First-principles data

Calculations on TiCrN2 (P4/mmm) with r2SCAN yield a density of states within about 0.2 eV of the Fermi energy of 0.292 states/eV per atom, an average vF of 6.237 10⁵ m/s, a DOS spin polarization near EF of -21.59 % and a largest on-site spin moment of 2.603 μ_B.